Calculated properties

| crystal | space group | system | theory | result |
|---|---|---|---|---|
| B1 GaP | - | - | DFT (PBE) | density of states within about 0.2 eV of the Fermi energy 0.523 states/eV per atom; average v<sub>F</sub> 8.257 10⁵ m/s |
| Na<sub>2</sub>O<sub>6</sub>TiW | R3, No. 146 | pressure: 6 GPa | DFT (PBEsol) | volume 11.5 Å3/atom |